Simulation summary

We ran r2SCAN+rVV10 on tetrakis(dimethylamido)hafnium adsorbed on a full inhibitor layer of 3-hexyne (bound by hexyne → C6H9* + ½ H2; 3.0 per nm²) on bare Pt(111) (1.67 nm² cell) (remark: not checked against measurements) and found that its energy change on adsorption of the intact molecule (negative if bound) is -0.78 eV.
We ran optB88-vdW//r2SCAN+rVV10 on WF6 adsorbed on a full inhibitor layer of bis(dimethylamino)dimethylsilane (bound by SiMe2(NMe2)2 + H* → SiC4H12N* + C2H7N; 2.1 per nm²), less one molecule per cell, on amorphous SiO2 with 4.1 OH per nm² (1.45 nm² cell) (remark: not checked against measurements; one patch of a glass that a learned potential made; the reference layer relaxed to a lower form; the slab has a lower form) and found that its energy change on adsorption of the intact molecule (negative if bound) is -0.58 eV.
When trimethylaluminium adsorbed on a full inhibitor layer of aniline (bound by aniline + OH* → C6H6N* + H2O; 4.5 per nm²), less one molecule per cell, on a-Al₂O₃ with an OH site density of 7.2 sites/nm² (A = 1.11 nm² per cell) is calculated with rev-vdW-DF2//r2SCAN+rVV10 (remark: not checked against measurements; one patch of a glass that a learned potential made; the slab has a lower form), the energy change on adsorption of the intact molecule (negative if bound) is -0.85 eV.
When (ethylcyclopentadienyl)(pyrrolyl)ruthenium adsorbed on a-Ta₂O₅ with an OH site density of 4.7 sites/nm² (A = 1.27 nm² per cell) is calculated with HSE06-D3(BJ)//r2SCAN+rVV10 (remark: not checked against measurements; one patch of a glass that a learned potential made; the slab has a lower form), the energy change on adsorption of the intact molecule (negative if bound) is -2.18 eV.
When MoO2Cl2 adsorbed on a full inhibitor layer of 3-hexyne (bound by hexyne → C6H9* + ½ H2; 3.3 per nm²) on clean (110) facet of Mo (A = 1.54 nm² per cell) is calculated with rev-vdW-DF2//r2SCAN+rVV10 (remark: not checked against measurements; the adsorbed precursor is ionized, so this holds only at about one per cell), the energy change on adsorption of the intact molecule (negative if bound) is -0.56 eV.
When bis(ethylcyclopentadienyl)ruthenium adsorbed on bare W(110) (1.13 nm² cell) is calculated with rev-vdW-DF2//r2SCAN+rVV10 (remark: this method missed its lab check on desorption; crowded by its periodic images; the adsorbed molecule has a nearly broken bond), the energy change on adsorption of the intact molecule (negative if bound) is -3.82 eV.
We ran optB88-vdW//r2SCAN+rVV10 on tricarbonyl(trimethylenemethane)ruthenium adsorbed on a full inhibitor layer of ethanol (bound by EtOH + OH* → C2H5O* + H2O; 5.9 per nm²), less one molecule per cell, on a-HfO₂ with an OH site density of 6.7 sites/nm² (A = 1.19 nm² per cell) (remark: not checked against measurements; one patch of a glass that a learned potential made) and found that its energy change on adsorption of the intact molecule (negative if bound) is -0.81 eV.
When pentakis(dimethylamido)tantalum adsorbed on bare Co(0001) (0.84 nm² cell) is calculated with RPBE//r2SCAN+rVV10 (remark: not checked against measurements; crowded by its periodic images), the energy change on adsorption of the intact molecule (negative if bound) is 0.65 eV.
When tetrakis(dimethylamido)hafnium adsorbed on a full inhibitor layer of 2,2,6,6-tetramethyl-3,5-heptanedione (enol) (bound by Hthd → C11H19O2* + ½ H2; 1.9 per nm²) on bare Ru(0001) (1.57 nm² cell) is calculated with optB88-vdW//r2SCAN+rVV10 (remark: not checked against measurements), the energy change on adsorption of the intact molecule (negative if bound) is -0.87 eV.
We ran r2SCAN+rVV10 on bis(tert-butylimido)bis(dimethylamido)molybdenum adsorbed on native oxide of tungsten, modeled as amorphous WO₃ with 4.1 OH per nm² (A = 1.46 nm² per cell) (remark: not checked against measurements; one patch of a glass that a learned potential made) and found that its energy change on adsorption of the intact molecule (negative if bound) is -1.53 eV.
When SiHCl3 adsorbed on bare Si₀.₅Ge₀.₅(100) slab whose surface dimers are buckled with p(2×2) periodicity (A = 1.22 nm² per cell) is calculated with optB88-vdW//r2SCAN+rVV10 (remark: not checked against measurements; one random arrangement of the alloy), the energy change on adsorption of the intact molecule (negative if bound) is -0.51 eV.
When (dimethylamino)trimethylsilane adsorbed on OH-terminated a-MoO₃ (4.1 OH/nm²) as a model for molybdenum native oxide (A = 1.46 nm² per cell) is calculated with rev-vdW-DF2//r2SCAN+rVV10 (remark: not checked against measurements; a lower, reacted state exists; an electron probably moves on adsorption; one patch of a glass that a learned potential made; the adsorbed molecule is an ion), the energy change on adsorption of the intact molecule (negative if bound) is -0.82 eV.
We ran rev-vdW-DF2//r2SCAN+rVV10 on MoO2Cl2 adsorbed on a full inhibitor layer of ethanol (bound by EtOH + OH* → C2H5O* + H2O; 4.5 per nm²) on hydroxylated monoclinic ZrO2(-111), with 4.5 bridging OH per nm² (1.33 nm² cell) (remark: not checked against measurements; includes a rearrangement of the surface) and found that its energy change on adsorption of the intact molecule (negative if bound) is -1.45 eV.
When MoF6 adsorbed on a full inhibitor layer of butylphosphonic acid (bound by BuPO3H2 → PC4H10O3* + ½ H2; 5.6 per nm²), less one molecule per cell, on clean TiN(100) (A = 1.78 nm² per cell) is calculated with rev-vdW-DF2//r2SCAN+rVV10 (remark: not checked against measurements; it binds more strongly between the inhibitors; the adsorbed precursor is ionized, so this holds only at about one per cell), the energy change on adsorption of the intact molecule (negative if bound) is -1.21 eV.
When tetrakis(dimethylamido)hafnium adsorbed on a full inhibitor layer of benzotriazole (bound by benzotriazole + NH2* → C6H4N3* + NH3; 3.4 per nm²), less one molecule per cell, on a-Si₃N₄ with an areal density of 4.3 per nm² for NH₂ and 4.3 per nm² for NH (A = 1.16 nm² per cell) is calculated with r2SCAN+rVV10 (remark: not checked against measurements; one patch of a glass that a learned potential made; the slab has a lower form), the energy change on adsorption of the intact molecule (negative if bound) is -1.05 eV.
When tetrakis(dimethylamido)hafnium adsorbed on 4H-SiC(0001), with one H on each top Si atom (0.98 nm² cell) is calculated with optB88-vdW//r2SCAN+rVV10 (remark: not checked against measurements; on the hexagonally stacked one of this polytype's two terraces), the energy change on adsorption of the intact molecule (negative if bound) is -0.83 eV.
We ran optB88-vdW//r2SCAN+rVV10 on HfCl4 adsorbed on a full inhibitor layer of bis(dimethylamino)dimethylsilane (bound by SiMe2(NMe2)2 + H* → SiC4H12N* + C2H7N; 2.0 per nm²) on amorphous TiO2 with 4.1 OH per nm² (1.46 nm² cell) (remark: not checked against measurements; one patch of a glass that a learned potential made) and found that its energy change on adsorption of the intact molecule (negative if bound) is -1.22 eV.
We ran optB88-vdW//r2SCAN+rVV10 on butanethiol adsorbed on bare TiC(100) (1.21 nm² cell) (remark: not checked against measurements) and found that its energy change on adsorption of the intact molecule (negative if bound) is -1.07 eV.
We ran rev-vdW-DF2//r2SCAN+rVV10 on (dimethylamino)trimethylsilane adsorbed on Si(100)-(2×1), with one H on each dimer atom (1.18 nm² cell) (remark: not checked against measurements) and found that its energy change on adsorption of the intact molecule (negative if bound) is -0.45 eV.
When tricarbonyl(trimethylenemethane)ruthenium adsorbed on a full inhibitor layer of butanethiol (bound by BuSH → C4H9S* + H*; 5.1 per nm²), less one molecule per cell, on bare C54-TiSi2(001) (1.57 nm² cell) is calculated with rev-vdW-DF2//r2SCAN+rVV10 (remark: not checked against measurements; includes a rearrangement of the surface; the slab has a lower form), the energy change on adsorption of the intact molecule (negative if bound) is -0.36 eV.
When HfCl4 adsorbed on a full inhibitor layer of (dimethylamino)trimethylsilane (bound by SiMe3(NMe2) + H* → SiC3H9* + C2H7N; 2.8 per nm²), less one molecule per cell, on Cu₂O(100) with 5.6×10¹⁴ cm⁻² bridging OH (copper native oxide model) (A = 1.43 nm² per cell) is calculated with rev-vdW-DF2//r2SCAN+rVV10 (remark: not checked against measurements; includes a rearrangement of the surface), the energy change on adsorption of the intact molecule (negative if bound) is -1.33 eV.